DFT results

Formula	Symmetry	Case	Method	Formation energy [eV per atom]
Th2N2Se	P6_3/mmc	-	HSE06	-2.1
Na2BaMg(CO3)2F2	P-3m1	-	HSE06	-2.3
NbON	Pmmn	-	r²SCAN+D4	-1.9
Li3BaHg2	P6/mmm	-	r²SCAN	-0.4
ZrZnGa	Cmmm	-	r²SCAN	-0.5
Nb3BN	Cmcm	-	PBEsol	-0.9
HfSeS2	Pm	-	r²SCAN+D4	-1.3
Tl2HgSnSe4	I-42m	-	r²SCAN	-0.4
AgAuWSe4	I222	-	r²SCAN+rVV10	-0.2
Lu7Pd2Te2	Imm2	-	r²SCAN	-0.9
elpasolite Cs2KCoF6	-	-	r²SCAN	-2.8
CsCaP	P4/nmm	-	r²SCAN+rVV10	-1.0
ZrPO3N	Cc	-	r²SCAN+D4	-2.6
BiNbHTe	R3m	-	PBE	-0.2
Sr2IrN2	I4/mmm	-	r²SCAN	-0.7
AcGaSiH	P3m1	-	r²SCAN	-0.5
Li2NiOs3Si2	P-4m2	-	r²SCAN	-0.2
HgTaO3	P-31m	-	HSE06	-2.1
KAg3O2	Fd-3m	-	r²SCAN	-0.4
Na2Sn2O3	Pmn2_1	-	r²SCAN	-1.5
Nb2NCl2	R-3m	-	rev-vdW-DF2	-1.3
KLiBe5F12	P2_1	-	r²SCAN+rVV10	-3.4
CdTlAs	P4/nmm	-	PBE	-0.1
Na4SnSb3	Pmm2	-	r²SCAN+rVV10	-0.4
NaNbO2F2	Pc	spin-restricted	r²SCAN+rVV10	-3.1
ZrB2O4F2	Fmm2	-	HSE06	-3.0
ZrPtSb	F-43m	-	r²SCAN	-0.8
Cu2SiTe2S	Cc	-	r²SCAN+rVV10	-0.2
KGa2Al2	I4/mmm	-	r²SCAN	-0.2
Rh2FeIn	Fm-3m	-	r²SCAN	-0.4
ThIrSb	F-43m	-	r²SCAN	-1.1
RuBe2	P-62m	-	r²SCAN	-0.4